According to PBE+D3(BJ), WSSe (space group Cm, #8) (+0.8% biaxial strain in the (100) plane) has a largest S–ligand distance in the first coordination shell of 2.425 Å and an out-of-plane strain ε$_⊥$ for the (100) orientation of -0.286 %.